DFT results

We ran rev-vdW-DF2//r2SCAN+rVV10 on HfCl4 adsorbed on a full inhibitor layer of acetylacetone (enol) (bound by Hacac + OH* → C5H7O2* + H2O; 3.3 per nm²) on a-HfO2 slab with 6.7 surface OH per nm² (1.19 nm² periodic slab model) (remark: not checked against measurements; one patch of a glass that a learned potential made; the adsorbed precursor has a lower state, perhaps behind a barrier) and found that its molecular adsorption energy (negative if bound) is -0.47 eV.

We ran PBE0-D3(BJ)//ωB97X-D3(BJ) on the gas-phase ion-pair formation e⁻ + Rh(PMe3) → Rh⁻ + PMe3⁺ + e⁻ (remark: not checked against measurements; an atom's spin-orbit lowering may be too small) and found that its thermochemical threshold energy at 0 K is 8.82 eV.

When the gas-phase dissociative ionization e⁻ + SiH2Et → SiHEt + H⁺ + 2 e⁻ is calculated with ωB97M-V//ωB97X-D3(BJ) (remark: not checked against measurements), the thermochemical threshold energy at 0 K is 16.21 eV.

When tungsten incorporated at one Si lattice site 0.4 Å beneath the ZrSi2(021) surface (Si-terminated) (axes c < a < b, W relaxes off the site) is calculated with RPBE on rescaled rev-vdW-DF2 geometries (remark: the same calculation in rev-vdW-DF2 missed its lab check on pure metals; a host atom moved far off its site), the substitution energy (W taken from solid W, Si returned to solid Si) is 1.86 eV and the segregation energy (from the like site 5.3 Å deep, negative if this site is favored) is -1.10 eV.